| Crystal | Space group | Functional | Formation energy [eV/atom] |
|---|---|---|---|
| Mn4Fe2Pd2Co3Ni | I4mm | PBEsol | 0.0 |